{"formula": "Sn2MnTe4 (100) surface", "sg": "C2/m, no. 12", "case": "20.3 Å thick film", "xc": "r2SCAN meta-GGA", "vacuum work function [eV]": 4.63}
{"formula": "CaP2N4", "sg": "Cc", "case": "Sb substituting for P (site 2 of 2), 1 in 8", "xc": "HSE06 hybrid DFT", "cell length a [Å]": 7.138, "lattice parameter b [Å]": 11.74, "unit-cell edge length c [Å]": 5.356, "average distance from the impurity site to the 4 nearest atoms [Å]": 1.946, "relative variation of the volume per atom [%]": 5.710}
{"formula": "Mn2PtNi9", "sg": "P-3m1", "case": "(0001) surface, 18.4 Å film", "xc": "r2SCAN meta-GGA", "vacuum work function [eV]": 5.05}
{"formula": "Y5CuIn4 (110) surface", "sg": "P4/mmm, no. 123", "case": "7.4 Å thick film", "xc": "r2SCAN meta-GGA", "surface energy γ [J m⁻²]": 0.97}
{"formula": "Ba2H3I (11-20) surface", "sg": "P-3m1, no. 164", "case": "8.9 Å thick film", "xc": "PET-OMAD-S (machine-learned potential)", "surface energy γ [J m⁻²]": 0.36}
{"formula": "La3Pd2CuIn3 (10-10) surface", "sg": "P-62m, no. 189", "case": "13.2 Å thick film", "xc": "HSE06 hybrid DFT", "vacuum work function [eV]": 2.63}
{"formula": "CaPdF4", "sg": "I4/mcm, no. 140", "xc": "r2SCAN0", "theoretical occupied-unoccupied gap [eV]": 4.558}
{"formula": "Y3C2 (11-20) surface", "sg": "P-3m1, no. 164", "case": "5.4 Å thick film", "xc": "r2SCAN meta-GGA", "near-Fermi-level density of states (DOS, window half-width ≈ 0.2 eV) [states/eV per atom]": 0.672}
{"formula": "HfPtPd2", "sg": "P4/mmm, no. 123", "xc": "PET-MAD-S 1.6 (machine-learned potential)", "stiffness matrix element C44 [GPa]": 86.63, "polycrystalline Poisson's ratio ν (Hill average)": 0.305}
{"formula": "Mg2Cd3Se3Te2", "sg": "R3m, no. 160", "xc": "HSE06 hybrid DFT", "cell length a [Å]": 4.423, "unit-cell edge length c [Å]": 54.01, "crystal density [g/cm^3]": 4.779, "⟨d_NN⟩ [Å]": 2.662, "smallest interatomic separation [Å]": 2.574}
{"formula": "Hf3ZrIn3", "sg": "P63/m", "case": "(0001) surface, 10.0 Å film", "xc": "r2SCAN meta-GGA", "vacuum work function [eV]": 4.21}
{"formula": "Na2CdGeO4", "sg": "I-4, no. 82", "case": "neutral missing Ge atom (V_Ge), vs. pure elements, 40 atoms/cell", "xc": "MS1", "remark": "doubtful: it includes the strain energy of another functional's geometry", "defect formation energy [eV]": 10.83}